[r²SCAN] rhombohedral Ag2GeTeO6 [#146]: formation energy from the elements = -1.03 eV/atom
[r²SCAN] BiSc2MoO8 [Cmmm]: formation energy from the elements = -2.53 eV/atom